Computed values

## (21-34) twin boundary in hcp zirconium
DFT-r2SCAN results
remark: not checked against measurements
work of cleaving the perfect crystal on the boundary's planes: 3.77 J/m²

## free pair of neutral chlorine and zinc atoms, lowest electronic state found, relative to the separated-atom limit
scalar-relativistic Hartree-Fock results
remark: not checked against measurements
interaction energy (0.5 Å apart): 992.2 eV
interaction energy (0.6 Å apart): 544.5 eV
interaction energy (0.7 Å apart): 302.4 eV
interaction energy (0.8 Å apart): 178.2 eV
interaction energy (0.9 Å apart): 111.2 eV
interaction energy (1 Å apart): 72.09 eV

## one S atom replacing one Si atom 2.5 Å under the Si-terminated (112) face of MoSi<sub>2</sub> in its tetragonal form
r2SCAN+rVV10 on rescaled rev-vdW-DF2 geometries results
remark: the same calculation in rev-vdW-DF2 missed its lab check on pure metals
substitution energy (S taken from gaseous H2S minus H2, Si returned to solid Si): 1.05 eV
segregation energy (from the like site 4.4 Å deep, negative if this site is favored): -0.03 eV

## an interstitial N2 molecule in amorphous In-Ga-Zn oxide (In:Ga:Zn = 4:1:1), mean over sites beside voids, Fermi level at the conduction band minimum, against N2 gas
DFT-HSE06 results
remark: a learned potential made the glass; not checked against measurements; without dispersion
formation energy (charge 0): 1.34 eV

## IrTe<sub>2</sub> (iridium telluride) (P-3m1, trigonal), r²SCAN geometry
r2SCAN + SOC + Boltzmann transport with a constant mean free path results
remark: the same calculation in r2SCAN missed its lab check; without dispersion, so weakly bound layers or chains may lie too far apart; the mean Hall coefficient's sign depends on the scattering that is assumed
ordinary weak-field Hall coefficient at 295 K (negative if electron-like) (field along a): 2.34 ×10⁻¹⁰ m³/C
ordinary weak-field Hall coefficient at 295 K (negative if electron-like) (field along c): 4.26 ×10⁻¹⁰ m³/C
ordinary weak-field Hall coefficient at 295 K (negative if electron-like) (averaged over directions): 2.98 ×10⁻¹⁰ m³/C

## monoclinic HfO<sub>2</sub>, Si atom occupying a Hf lattice site, q = -1, S = 1/2, approximately C1 symmetry
r2SCAN on HSE06 geometries results
net spin on all the Hf atoms: 0.05 electrons
net spin on all the O atoms: 0.34 electrons
net spin on all the Si atoms: 0.61 electrons

## amorphous InZnO_x (In/Zn = 5/1), In atom (neighbours O at 2.05, 2.07, 2.16, 2.17 and 2.22 Å; nearest metal Zn at 2.91 Å; 4.12 Å from the defect) at interstitial H (charge 0; as H on metal; nearest metals Zn at 1.7 Å, In at 2.1 Å, In at 3.0 Å, In at 3.1 Å and In at 3.2 Å)
LAK on r2SCAN geometries results
remark: a learned potential made the glass; the structure isn't a minimum in HSE06; this form is never the stable one in HSE06
net s spin on the atom (in its PAW sphere): -0.002 electrons
net p spin on the atom (in its PAW sphere): 0.000 electrons
net d spin on the atom (in its PAW sphere): 0.000 electrons

## amorphous In-Ga-Zn oxide (In:Ga:Zn = 1:2:1), Zn atom (bonded to 4 O at 1.86 to 2.04 Å), defect-free, quenched sample 4
HSE06 on r2SCAN geometries results
remark: such values missed their lab check; a learned potential made the glass; the sign means little, as η is near 1
quadrupole coupling C_Q of ⁶⁷Zn: 26.1 MHz